DFT results

- Pd(111) slab, initially bare, with O surface coverage of 3.8 atoms per square nanometre, removal of one surface atom as Pd(g), in-plane supercell area: 0.79 nm2: RPBE//r²SCAN+rVV10 (remark: not checked against measurements; an upper bound; its electronic state is in doubt; r2SCAN+rVV10's magnetism here may be an artefact) removal energy (at the easiest site found, with any ligands taken from the surface) 3.91 eV